We ran DFT (PBEsol) on a (110) slab of Co$_{8}$Si (I4/mmm) (film 10.4 angstroms in thickness) and found that its surface formation energy is 3.1 J/m^2.
We ran vdW-DF3-opt1 on the (100) surface of Mg3ZnGa4 (Immm) (7.5 Å film) (remark: doubtful: it includes the strain energy of another functional's geometry) and found that its surface formation energy is 0.7 J/m^2.
When a (110) slab of Zr$_{5}$C$_{2}$N$_{3}$ (I4/mmm) (film 4.6 angstroms in thickness) is calculated with DFT-LDA (remark: doubtful: it includes the strain energy of another functional's geometry), the surface formation energy is 2.0 J/m^2.
We ran DFT-LDA on a (100) slab of Bi$_{2}$Se$_{2}$Te (Immm) (film 10.6 angstroms in thickness) (remark: doubtful: it includes the strain energy of another functional's geometry) and found that its surface formation energy is 0.5 J/m^2.